Calculated properties

* MoSSe/MoSe2 heterobilayer with AbA CbC stacking (top layer Se-Mo-S from the bottom up), sites lettered from the bottom, anions in capitals, strained to a common lattice: optB86b-vdW (remark: not checked against measurements) valence band maximum relative to the vacuum above -6.050 eV, conduction band minimum relative to the vacuum above -4.784 eV